hydroxylated α-cristobalite SiO2(101) (single silanols, 4.9 OH/nm²), band of the O-H stretch of weakly hydrogen-bonded OH bonded to Si (the lower in wavenumber of 2 such; 2 modes per cell) at the reacting site before the step O-H* + HfI4 → O-HfI3* + HI, 1.6 nm² cell; HSE06-D3(BJ) (remark: not checked against measurements); surface-normal component of the infrared intensity per cell 46 km/mol